First-principles data

According to DFT-HSE06, Li on Ga's site in wurtzite GaN (space group P63mc) (charge +1, spin 3/2, about Cs symmetry, nucleus: Ga with 4 N at 1.93 to 1.96 Å, 1.96 Å from the atom with the most spin, mean of 2 alike) (remark: a lower, rearranged state exists; the ground state is unsure; the isotropic part lacks core polarization) has a principal ⁶⁹Ga hyperfine value (smallest in size) of -32.4 MHz, a principal ⁶⁹Ga hyperfine value (middle in size) of -34.2 MHz and a principal ⁶⁹Ga hyperfine value (largest in size) of -34.5 MHz.
According to DFT-HSE06, the complex formed by a missing oxygen atom and oxygen-site nitrogen (v_O–N_O) in beta-Ga2O3 (charge +2, spin 1/2, on the O site with 4 Ga at a mean 2.01 Å and the O site with 3 Ga at a mean 1.87 Å, about C1 symmetry, nucleus: Ga with 3 O at 1.83 to 1.87 Å and 1 N at 1.90 Å, 1.9 Å from the atom with the most spin) (remark: the isotropic part lacks core polarization) has a principal ⁶⁹Ga hyperfine value (smallest in size) of -112 MHz, a principal ⁶⁹Ga hyperfine value (middle in size) of -119 MHz and a principal ⁶⁹Ga hyperfine value (largest in size) of -122 MHz.
At the DFT-HSE06 level, vanadium (V, which isn't a vacancy) on Ga's site in InGaZnO4 (space group P2/m) (Ga and Zn ordered in rows, charge +1, spin 1/2, about Cs symmetry, nucleus: Ga with 4 O at 1.85 to 1.87 Å, 3.23 Å from the atom with the most spin) (remark: the isotropic part lacks core polarization) shows a principal ⁶⁹Ga hyperfine value (smallest in size) of 1.24 MHz, a principal ⁶⁹Ga hyperfine value (middle in size) of 1.35 MHz and a principal ⁶⁹Ga hyperfine value (largest in size) of 2.73 MHz.